First-principles data

| compound | case | functional | remark | result |
|---|---|---|---|---|
| bare Ru(0001) | reaction RuO4 → RuO3* + O* at a full inhibitor layer of butylphosphonic acid (bound by BuPO3H2 → PC4H10O3* + ½ H2; 5.7 per nm²), less one molecule per cell,, 1.57 nm² cell | rev-vdW-DF2//r2SCAN+rVV10 | not checked against measurements; other bonds change too; the reference layer relaxed to a lower form; the top may be a constrained point on the way into the layer | transition-state energy referenced to the reactants at infinite separation -0.97 eV; ΔETS, inhibited minus uninhibited surface, each at its best site 3.57 eV |
| amorphous TiO2 surface bearing 4.1 OH groups per nm² | reaction [C2H3O2]* + TiCl4 → Cl* + [C2H3O2]TiCl3* at a full inhibitor layer of acetic acid (bound by AcOH + OH* → C2H3O2* + H2O; 4.1 per nm²), less one molecule per cell,, 1.46 nm² cell | optB88-vdW//r2SCAN+rVV10 | not checked against measurements; one patch of a glass that a learned potential made | transition-state energy referenced to the reactants at infinite separation 0.22 eV; activation energy Ea referenced to the adsorbed state 1.05 eV; reaction energy to the adsorbed products, relative to the separated reactants -0.84 eV |
| Si27C18O45H54 supercell representing low-k OSG (SiCOH) with 2 terminal methyls per 3 Si | reaction Si-O + H2 → Si-H + H-O of one molecule with one Si-O bond, at one 1.64 Å bond picked as typical, with the attacked Si bonded to 3 O and 1 C, and the leaving O to 2 Si at an angle of 134° to the bond | r2SCAN+rVV10 | barely checked against measurements; the glass is a bond-switching model; probably about 0.2 eV too low, to judge by coupled cluster on molecules | transition state energy ETS (referenced to the free gas and pristine glass) 2.72 eV; energy barrier relative to the most stable pre-reaction complex at the bond 2.80 eV |
| amorphous Al2O3 with 7.2 OH per nm² | reaction Mo(CO)6 → Mo(CO)5* + CO at a full inhibitor layer of ethanethiol (bound by EtSH + OH* → C2H5S* + H2O; 4.5 per nm²), less one molecule per cell,, 1.11 nm² cell | rev-vdW-DF2//r2SCAN+rVV10 | not checked against measurements; one patch of a glass that a learned potential made; the slab has a lower form | transition-state energy referenced to the reactants at infinite separation 0.66 eV; activation energy Ea referenced to the adsorbed state 1.23 eV; reaction energy to the adsorbed products, relative to the separated reactants 0.41 eV; reaction energy from the separated reactants to the separated products 0.41 eV |
| amorphous Ta2O5 surface bearing 4.7 OH groups per nm² | reaction [C4H12NSi]* + Ru(tmm)(CO)3 → [C4H12NSi]Ru(tmm)(CO)2* + CO (Ru(tmm)(CO)3 = tricarbonyl(trimethylenemethane)ruthenium) at a full inhibitor layer of bis(dimethylamino)dimethylsilane (bound by SiMe2(NMe2)2 + H* → SiC4H12N* + C2H7N; 3.1 per nm²), less one molecule per cell,, 1.27 nm² cell | optB88-vdW//r2SCAN+rVV10 | not checked against measurements; an unconfirmed saddle; one patch of a glass that a learned potential made; the slab has a lower form | transition-state energy referenced to the reactants at infinite separation 1.25 eV; activation energy Ea referenced to the adsorbed state 1.95 eV |
| bare W(110) | reaction Mo(NtBu)2(NMe2)2 → Mo(NtBu)2(NMe2)* + NMe2* (Mo(NtBu)2(NMe2)2 = bis(tert-butylimido)bis(dimethylamido)molybdenum) at a full inhibitor layer of acetylacetone (enol) (bound by Hacac → C5H7O2* + ½ H2; 2.7 per nm²), less one molecule per cell,, 1.48 nm² cell | rev-vdW-DF2//r2SCAN+rVV10 | not checked against measurements; its electronic state is in doubt | transition-state energy referenced to the reactants at infinite separation 0.49 eV; activation energy Ea referenced to the adsorbed state 0.67 eV; ΔETS, inhibited minus uninhibited surface, each at its best site 5.24 eV |
| clean molybdenum (110) surface | reaction AcOH → C2H3O2* + H* (by C-H scission; AcOH = acetic acid), 1.12 nm² cell | RPBE//r2SCAN+rVV10 | r2SCAN+rVV10 missed its lab check on barriers | transition-state energy referenced to the reactants at infinite separation 0.32 eV |
| amorphous HfO2 surface bearing 6.7 OH groups per nm² | reaction O-H* + HfCl4 → O-HfCl3* + HCl at a full inhibitor layer of bis(dimethylamino)dimethylsilane (bound by SiMe2(NMe2)2 + H* → SiC4H12N* + C2H7N; 1.7 per nm²), less one molecule per cell,, 1.19 nm² cell | ωB97M-V//r2SCAN+rVV10 | not checked against measurements; from a constrained structure, not a true saddle; one patch of a glass that a learned potential made; the true top may be higher | transition-state energy referenced to the reactants at infinite separation -1.26 eV; activation energy Ea referenced to the adsorbed state 0.96 eV; ΔETS, inhibited minus uninhibited surface, each at its best site 0.34 eV |
| Si4O5N2 in non-crystalline form | reaction Si-N + HF → Si-F + H-N of one molecule with one Si-N bond, at one 1.71 Å bond picked as typical, with the attacked Si bonded to 1 O and 3 N, and the leaving N to 3 Si at angles of 113° and 119° to the bond | r2SCAN+rVV10 | barely checked against measurements; a learned potential made the glass; probably about 0.2 eV too low, to judge by coupled cluster on molecules; the attacked bond doesn't fully break | transition state energy ETS (referenced to the free gas and pristine glass) 1.02 eV; energy barrier relative to the most stable pre-reaction complex at the bond 1.55 eV |
| clean copper (111) surface | reaction [C4H9S]* + SiH3(NiPr2) → NiPr2* + [C4H9S]SiH3 (SiH3(NiPr2) = (diisopropylamino)silane) at a full inhibitor layer of butanethiol (bound by BuSH → C4H9S* + ½ H2; 6.1 per nm²), less one molecule per cell,, 1.48 nm² cell | optB88-vdW//r2SCAN+rVV10 | not checked against measurements; a surface atom is drawn up, over an unknown barrier; from a constrained structure, not a true saddle | transition-state energy referenced to the reactants at infinite separation 2.55 eV; activation energy Ea referenced to the adsorbed state 3.30 eV |
| amorphous SiO2 surface bearing 4.1 OH groups per nm² | reaction O-H* + Ru(EtCp)2 → O-Ru(EtCp)* + EtCpH (Ru(EtCp)2 = bis(ethylcyclopentadienyl)ruthenium) at a full inhibitor layer of butyl(dimethylamino)dimethylsilane (bound by SiMe2(nBu)(NMe2) + H* → SiC6H15* + C2H7N; 2.1 per nm²), 1.45 nm² cell | rev-vdW-DF2//r2SCAN+rVV10 | not checked against measurements; an unconfirmed saddle; one patch of a glass that a learned potential made; the slab has a lower form | transition-state energy referenced to the reactants at infinite separation 1.97 eV; activation energy Ea referenced to the adsorbed state 2.65 eV |
| bare TiN(100) | reaction [C2H5O]* + Ru(PhEt)(Et-chd) → [C2H5O]Ru(PhEt)* + Et-chd (Ru(PhEt)(Et-chd) = (1-ethyl-1,4-cyclohexadiene)(ethylbenzene)ruthenium) at a full inhibitor layer of ethanol (bound by EtOH → C2H5O* + ½ H2; 6.7 per nm²), 1.78 nm² cell | r2SCAN+rVV10 | not checked against measurements; from a constrained structure, not a true saddle | transition-state energy referenced to the reactants at infinite separation 5.26 eV |
| Hf2Si2O5N2 in non-crystalline form | reaction Si-O + H2O → Si-OH + H-O of one molecule with one Si-O bond, at one 1.59 Å bond picked as typical, with the attacked Si bonded to 4 O, and the leaving O to 1 Si and 1 Hf at an angle of 129° to the bond | r2SCAN on r2SCAN+rVV10 geometries | barely checked against measurements; a learned potential made the glass; probably about 0.2 eV too low, to judge by coupled cluster on molecules; the search is unsure in glasses with a metal; the attacked bond doesn't fully break | transition state energy ETS (referenced to the free gas and pristine glass) 2.26 eV |
| amorphous Si3N4 with 4.3 NH2 and 4.3 NH per nm² | reaction N-H* + MoO2Cl2 → N-MoO2Cl* + HCl at a full inhibitor layer of HCOOH (bound by HCOOH + NH2* → CHO2* + NH3; 4.3 per nm²), 1.16 nm² cell | rev-vdW-DF2//r2SCAN+rVV10 | not checked against measurements; an unconfirmed saddle; its edge-sharing tetrahedra may be unusually reactive; one patch of a glass that a learned potential made; the slab has a lower form | transition-state energy referenced to the reactants at infinite separation 0.35 eV; activation energy Ea referenced to the adsorbed state 1.10 eV |
| clean cobalt (0001) surface | reaction [C2H3O2]* + MoO2Cl2 → Cl* + [C2H3O2]MoO2Cl* at a full inhibitor layer of acetic acid (bound by AcOH → C2H3O2* + ½ H2; 6.8 per nm²), less one molecule per cell,, 1.47 nm² cell | optB88-vdW//r2SCAN+rVV10 | not checked against measurements; a lower path may exist; the top may be a constrained point on the way into the layer | transition-state energy referenced to the reactants at infinite separation -0.86 eV |
| Si(111) with one H bonded to every outermost Si atom | etch step (*Si)SiBr3 + Br(g) → *Si• + SiBr4(g) (Br• breaking the last Si-Si back bond), 1.15 nm² cell | r2SCAN+rVV10 | this method missed its lab check on barriers; a barrierless path may exist; its electronic state is in doubt; semilocal DFT tends to lower or remove radicals' barriers; without the halogen atom's spin-orbit coupling | energy of the TS referenced to the separated reactants 0.04 eV |
| Na2Si2O5 in non-crystalline form | reaction Na-O + H2O → Na-OH + H-O of one molecule with one Na-O bond, at one 2.2 Å bond picked for a low transition state and for a low product, with the attacked Na bonded to 3 O, and the leaving O to 1 Si and 2 Na at angles of 87° and 145° to the bond | r2SCAN on r2SCAN+rVV10 geometries | barely checked against measurements; a learned potential made the glass; other bonds change too; probably about 0.2 eV too low, to judge by coupled cluster on molecules; the search is unsure in glasses with a metal; the product is barely a minimum | transition state energy ETS (referenced to the free gas and pristine glass) -0.83 eV; energy barrier relative to the most stable pre-reaction complex at the bond 0.26 eV |
| amorphous Si28B24N54C8H10 cell representing SiBCN with 8 at.% H | reaction Si-C + H2O → Si-OH + H-C of one molecule with one Si-C bond, at one 1.9 Å bond picked as typical, with the attacked Si bonded to 2 N and 2 C, and the leaving C to 2 B and 2 Si at angles of 95°, 115° and 130° to the bond | rev-vdW-DF2 on r2SCAN+rVV10 geometries | barely checked against measurements; the glass is a bond-switching model; other bonds change too; this glass's gap and easiest reactions may be those of defects; probably about 0.2 eV too low, to judge by coupled cluster on molecules; the attacked bond doesn't fully break | transition state energy ETS (referenced to the free gas and pristine glass) 2.17 eV; energy barrier relative to the most stable pre-reaction complex at the bond 2.34 eV |
| amorphous MoO3 with 4.1 OH/nm² (model of the native oxide on Mo) | reaction Ru(EtCp)2 → C14H17Ru* + H* (by C-H scission; Ru(EtCp)2 = bis(ethylcyclopentadienyl)ruthenium), 1.46 nm² cell | HSE06-D3(BJ)//r2SCAN+rVV10 | r2SCAN+rVV10 missed its lab check on barriers; a lower path may exist; its electronic state is in doubt; one patch of a glass that a learned potential made | transition-state energy referenced to the reactants at infinite separation -0.01 eV |
| hydrogen-terminated germanium (111) with one Ge-H bond per top-layer atom | etch step (*Ge)3Ge(OH) + HF(g) → (*Ge)2GeF(OH) + *GeH (HF breaking the Ge-Ge back bond), 1.25 nm² cell | rev-vdW-DF2//r2SCAN+rVV10 | r2SCAN+rVV10 missed its lab check on barriers; a structure isn't fully relaxed | ΔE‡ measured from the separated reactants 1.53 eV |
| native copper oxide modeled as Cu2O(100) with 5.6 bridging OH nm⁻² | reaction [C6H6N]* + MoCl5 → Cl* + [C6H6N]MoCl4 at a full inhibitor layer of aniline (bound by aniline + OH* → C6H6N* + H2O; 4.2 per nm²), less one molecule per cell,, 1.43 nm² cell | HSE06-D3(BJ)//r2SCAN+rVV10 | not checked against measurements; a structure isn't fully relaxed; from a constrained structure, not a true saddle; its electronic state is in doubt | transition-state energy referenced to the reactants at infinite separation -0.05 eV |
| non-crystalline RuO2 skin on Ru(0001) carrying 3.8 OH groups per nm² (native oxide of ruthenium, modelled) | reaction pyridine → C5H4N* + H* (by C-H scission), 1.57 nm² cell | r2SCAN+rVV10 | this method missed its lab check on barriers; one patch of a glass that a learned potential made | transition-state energy referenced to the reactants at infinite separation -0.08 eV |
| amorphous Si44N62H26 (a model of SiN:H at 20 at.% H concentration) | reaction Si-N + NH3 → Si-NH2 + H-N of one molecule with one Si-N bond, at one 1.75 Å bond picked as typical, with the attacked Si bonded to 4 N, and the leaving N to 3 Si at angles of 116° and 125° to the bond | r2SCAN+rVV10 | barely checked against measurements; the glass is a bond-switching model; probably about 0.2 eV too low, to judge by coupled cluster on molecules; the attacked bond doesn't fully break | transition state energy ETS (referenced to the free gas and pristine glass) 2.86 eV; energy barrier relative to the most stable pre-reaction complex at the bond 3.11 eV |
| organosilicate glass (SiCOH) with one methyl group to three Si (modelled as Si30C10O55H30) | reaction Si-O + HF → Si-F + H-O of one molecule with one Si-O bond, at one 1.63 Å bond picked for a low product, with the attacked Si bonded to 3 O and 1 C, and the leaving O to 2 Si at an angle of 151° to the bond | rev-vdW-DF2 on r2SCAN+rVV10 geometries | barely checked against measurements; the glass is a bond-switching model; probably about 0.2 eV too low, to judge by coupled cluster on molecules | transition state energy ETS (referenced to the free gas and pristine glass) 0.69 eV; energy barrier relative to the most stable pre-reaction complex at the bond 0.71 eV |
| amorphous SiO2 network averaging 1/6 OH group per Si atom (model stoichiometry Si36O75H6) | reaction Si-O + H2O → Si-OH + H-O of one molecule with one Si-O bond, at one 1.61 Å bond picked as typical, with the attacked Si bonded to 4 O, and the leaving O to 2 Si at an angle of 171° to the bond | rev-vdW-DF2 on r2SCAN+rVV10 geometries | barely checked against measurements; the glass is a bond-switching model; probably about 0.2 eV too low, to judge by coupled cluster on molecules | transition state energy ETS (referenced to the free gas and pristine glass) 1.10 eV; energy barrier relative to the most stable pre-reaction complex at the bond 1.44 eV |
| hydrogenated amorphous silicon carbonitride (a-SiCN:H, 21 at.% H, Si46N32C26H28 cell) | reaction Si-H + NH3 → Si-NH2 + H2 of one molecule with one Si-H bond, mean over 3 typical bonds | r2SCAN on r2SCAN+rVV10 geometries | barely checked against measurements; the glass is a bond-switching model; this glass's gap and easiest reactions may be those of defects; probably about 0.2 eV too low, to judge by coupled cluster on molecules; at some sites a higher saddle may lie on the way | transition state energy ETS (referenced to the free gas and pristine glass) 2.23 eV; energy barrier relative to the most stable pre-reaction complex at the bond 1.92 eV |